At the HSE12 level, CdZn2BeSeTe3 (space group #6) (pressure: 8 GPa) shows a theoretical lowest direct bandgap of 2.317 eV.
At the DFT (PBEsol) level, scheelite calcium tungstate shows a theoretical lowest direct bandgap of 3.995 eV.